OZn (#156) was studied in DFT-r2SCAN, where its lattice constant a equals 3.231 Å, its lattice constant c equals 13.14 Å, its density equals 5.688 g/cm³ and its mean distance to the nearest neighbour equals 1.975 Å. Experiment gives OZn (zincite, P63mc) a density of 5.6 g/cm³ (synthetic). Within MACE-MPA-0 (machine-learned potential), CaCl2HgO2Pb (#8) (remark: without LO-TO splitting) is found to have a highest zone-center phonon frequency of 543 cm⁻¹. Within TM, Ca4SSe3 (#65) is found to have a formation energy of -2.14 eV per atom. Zr2HfS2Se4 (P3m1) (+1.5% biaxial strain in the (0001) plane, other dimensions held) was studied in DFT-HSE06, where its calculated smallest direct gap equals 1.812 eV and its median energy of the optical transitions equals 4.703 eV.